Q: What does DFT-PBEsol give for tetragonal KHBr2(100) (I4/mcm) (3.6-Å-thick slab)?
A: The surface energy γ is 0.1 J m-2.

Task: estimate the DFT (r2SCAN) result for tetragonal AgMg3Ba4(110) (P4/mmm) (11.9-Å-thick slab).
Answer: surface energy γ 0.4 J m-2

Q: What does DFT-PBEsol give for MoSi2-type Al2Os(001) (16.6-Å-thick slab)?
A: The surface energy γ is 2.1 J m-2.

Task: estimate the BEEF-vdW result for the (010) surface of Sc2Te3 (Immm) (8.7 Å film) (remark: doubtful: it includes the strain energy of another functional's geometry).
Answer: surface energy γ 0.3 J m-2

Task: estimate the DFT (r2SCAN) result for the (010) surface of Pt2B (Pnnm) (8.4 Å film).
Answer: surface energy γ 2.1 J m-2

Q: What does HISS give for hexagonal Sn3Pt2Sc3(10-10) (P-62m) (19.3-Å-thick slab) (remark: doubtful: it includes the strain energy of another functional's geometry)?
A: The surface energy γ is 1.5 J m-2.

Task: estimate the hybrid DFT (HSE06) result for tetragonal ordered SrSe0.8Te0.2(001) (I4/m) (6.3-Å-thick slab).
Answer: surface energy γ 0.3 J m-2

Q: What does hybrid DFT (HSE06) give for tetragonal Sn4In2PdSr2(101) (I4/mmm) (17.0-Å-thick slab) (remark: doubtful: it includes the strain energy of another functional's geometry)?
A: The surface energy γ is 0.5 J m-2.

Task: estimate the DFT-PBEsol result for tetragonal Cd2Cu9Ca(100) (P4/mbm) (8.3-Å-thick slab).
Answer: surface energy γ 1.5 J m-2

Task: estimate the HSE12s result for tetragonal Ni5ZrSc4(101) (P4/mmm) (12.2-Å-thick slab) (remark: doubtful: it includes the strain energy of another functional's geometry).
Answer: surface energy γ 1.8 J m-2

Task: estimate the rev-vdW-DF2 result for cubic Na2KSb(110) (Fm-3m) (13.6-Å-thick slab) (remark: doubtful: it includes the strain energy of another functional's geometry).
Answer: surface energy γ 0.4 J m-2

Q: What does DFT (r2SCAN) give for monoclinic Mo2V7(100) (C2/m) (9.0-Å-thick slab)?
A: The surface energy γ is 3.0 J m-2.

Task: estimate the DFT (r2SCAN) result for rhombohedral ReBaF6(11-20) (R-3m) (7.5-Å-thick slab).
Answer: surface energy γ 0.3 J m-2

Q: What does hybrid DFT (HSE06) give for the (10-10) surface of SnTe (P63/mmc) (11.2 Å film) (remark: doubtful: it includes the strain energy of another functional's geometry)?
A: The surface energy γ is 0.2 J m-2.

Q: What does PET-OMat-S (machine-learned potential) give for tetragonal RuV7(100) (I4/mmm) (4.2-Å-thick slab)?
A: The surface energy γ is 2.6 J m-2.

Task: estimate the hybrid DFT (HSE06) result for trigonal BeSrAsH(11-20) (P3m1) (4.0-Å-thick slab).
Answer: surface energy γ 0.7 J m-2

Task: estimate the MS0 result for tetragonal ZnAu2Ca2(100) (P4/mbm) (11.0-Å-thick slab) (remark: doubtful: it includes the strain energy of another functional's geometry).
Answer: surface energy γ 0.8 J m-2

Q: What does hybrid DFT (HSE06) give for tetragonal Pd8Nb(100) (I4/mmm) (4.1-Å-thick slab) (remark: doubtful: it includes the strain energy of another functional's geometry)?
A: The surface energy γ is 1.8 J m-2.

Q: What does DFT (r2SCAN) give for hexagonal Ga4MgSr(11-20) (P-6m2) (6.6-Å-thick slab)?
A: The surface energy γ is 0.7 J m-2.

Task: estimate the PET-OMat-S (machine-learned potential) result for tetragonal Pt8Ta(001) (I4/mmm) (7.8-Å-thick slab).
Answer: surface energy γ 2.2 J m-2

Task: estimate the DFT (LDA) result for rhombohedral InYSe2(11-20) (R3m) (6.1-Å-thick slab) (remark: doubtful: it includes the strain energy of another functional's geometry).
Answer: surface energy γ 0.7 J m-2

Q: What does r2SCAN+rVV10 give for rhombohedral Ni3PdSc4(10-10) (R-3m) (6.5-Å-thick slab) (remark: doubtful: it includes the strain energy of another functional's geometry)?
A: The surface energy γ is 1.8 J m-2.

Q: What does PET-OMAD-S (machine-learned potential) give for tetragonal ordered HgSe0.2Te0.8(100) (I-4) (5.1-Å-thick slab)?
A: The surface energy γ is 0.3 J m-2.

Task: estimate the PET-OMAD-S (machine-learned potential) result for tetragonal SnAu2BaSb(100) (I-4m2) (7.1-Å-thick slab).
Answer: surface energy γ 0.6 J m-2

Task: estimate the hybrid DFT (HSE06) result for cubic Al12Ni(001) (Im-3) (11.2-Å-thick slab) (remark: doubtful: it includes the strain energy of another functional's geometry).
Answer: surface energy γ 1.0 J m-2

Q: What does DFT (r2SCAN) give for tetragonal HgCuAgSiS4(100) (I-4) (8.3-Å-thick slab)?
A: The surface energy γ is 0.6 J m-2.

Task: estimate the DFT (r2SCAN) result for the (110) surface of Ca3ZrPd4 (P4/mmm) (9.6 Å film).
Answer: surface energy γ 0.9 J m-2

Q: What does MACE-MPA-0 (machine-learned potential) give for rhombohedral CoRh4(10-11) (R-3m) (9.2-Å-thick slab)?
A: The surface energy γ is 2.2 J m-2.

Q: What does DFT-PBEsol give for the (110) surface of VCr2Mn3 (P4/mmm) (9.9 Å film)?
A: The surface energy γ is 3.2 J m-2.

Task: estimate the DFT (r2SCAN) result for tetragonal Ga2ZnMn5(100) (I4/mmm) (5.6-Å-thick slab) (remark: doubtful).
Answer: surface energy γ 1.3 J m-2

Q: What does PET-OMAD-S (machine-learned potential) give for tetragonal In4RbI5(110) (I4/m) (7.7-Å-thick slab)?
A: The surface energy γ is 0.1 J m-2.

Task: estimate the mBEEF result for tetragonal SnNi6Te2(100) (I4mm) (7.5-Å-thick slab) (remark: doubtful: it includes the strain energy of another functional's geometry).
Answer: surface energy γ 1.1 J m-2